According to SCAN+rVV10, a thin film exposing the (110) face of YAg2In intermetallic (thickness ≈ 10 Å) has a work function φ of 4.0 eV.
At the LDA+U+SOC level, Ni substituting for Cr in CuCr2O4 (Fd-3m) (25% Ni) shows a N(E) within ~0.4 eV of EF of 0.403 states/eV per atom, a total magnetization of the cell of 8.003 μ_B, a maximum site-projected spin moment of 2.684 μ_B and a highest atom-resolved orbital moment mL in absolute value of 0.115 μ_B.
According to r²SCAN, the strontium iridium platinum silicide Sr2IrPtSi2 (P-4m2) has a N(E) within ~0.4 eV of EF of 0.367 states/eV per atom.
At the r²SCAN level, PtCo3 intermetallic (Fmmm) shows a longitudinal wave velocity of the polycrystalline aggregate of 4.945 km s⁻¹, a transverse wave speed cT in a polycrystalline solid of 2.498 km s⁻¹ and a Debye temperature from elastic constants of 362.8 K.
According to r2SCAN+SOC, the neutral point defect Sb_Ir (site 3 of 3) in strontium iridium tin antimonide Sr2Ir4SnSb3 (P-4m2) (30-atom supercell) has a N(E) within ~0.4 eV of EF of 0.505 states/eV per atom.
According to PBEsol, the point defect Cd_Al in ordered Hf3In0.5Al0.5 (P4/mmm) (site fraction 1/4) has a N(E) within ~0.4 eV of EF of 0.786 states/eV per atom.
According to HSEsol+SOC, the (100) surface of Ag5F3Br2 (C2/m) (15.4 Å film) has an electron affinity (EA) of 5.3 eV.
According to BLYP, ordered Hf0.5Ti0.5C (Pmmn) has a N(E) within ~0.2 eV of EF of 0.144 states/eV per atom.
At the r²SCAN level, the (110) surface of Fe5Pt4Pd (P4/mmm) (3.8 Å film) shows a N(E) within ~0.2 eV of EF of 0.734 states/eV per atom and a maximum site-projected spin moment of 3.536 μ_B.
At the vdW-DF-cx level, Zr2TiSi2 (P4/mbm) shows a N(E) within ~0.4 eV of EF of 0.860 states/eV per atom.
At the PET-OMat-S (machine-learned potential) level, the neutral point defect N_i in MgZr9In2 intermetallic (P4/mmm) (24-atom supercell, referenced to the pure elements) shows a defect formation energy of -3.3 eV.
According to r²SCAN, CdAl4AsP3S (Pm) has a directional harmonic mean hole mass ⟨1/mh*⟩⁻¹ of 0.426 mₑ, a median optical transition energy of 5.293 eV and a formation energy referenced to the R3m phases of CdAl4P4S and CdAl4As4S of 2.278 meV per atom.